Simulation summary

Task: estimate the RPBE ΔSCF on r2SCAN+rVV10 geometries result for a surface Ir atom (bonded to 9 Ir, and to O of the adsorbate; 0.1 Å above the adsorbate-free surface's top heavy atom; one of 4 alike) beside the adsorbed product of the step MoO2Cl2 → MoOCl2* + O* on bare Ir(111) surface (at a coverage of 0.98/nm²) (remark: its lab check passed, but had no case like this; the product may have lower forms).
Answer: Ir 4f7/2 core-level binding energy relative to E_F (calibrated against one experimental peak) 60.58 eV and Ir 4f7/2 binding energy shift relative to the substrate peak -0.23 eV